{"compound": "CaAgO2", "space_group": "Cmce", "method": "r²SCAN", "magnetic moment [μB/atom]": 0.00}
{"compound": "Li2Na4GeSbS2", "space_group": "I4/mmm, tetragonal", "method": "r²SCAN", "density [g/cm³]": 2.93, "energy above competing phases [meV/atom]": 146, "cohesive energy [eV/atom]": 2.84, "states at Fermi level [per eV per atom]": 0.18}